First-principles data

Compound & System & Method & Remark & net Bader charge of the oxygen atom in the ground state [e] & Final-state partial charge on O from Bader analysis, including the charge of the core hole [e] \\
\hline
hydroxylated monoclinic HfO2(-111), with 2.3 terminal OH and 2.3 bridging OH per nm² & surface O atom (bonded to Hf, and to Zr of the adsorbate; 0.1 Å above the adsorbate-free surface's top heavy atom) beside the adsorbed product of the step O-H* + O-Zr(OH)3* → (O)2Zr(OH)2* + H2O (earlier: ZrCl4 binds at O-H and loses Cl as HCl, then H2O replaces the grafted group's Cl with OH, releasing HCl (three times)), coverage 0.76 per nm² & r2SCAN on r2SCAN+rVV10 geometries & the product may have lower forms & -1.24 & -0.74 \\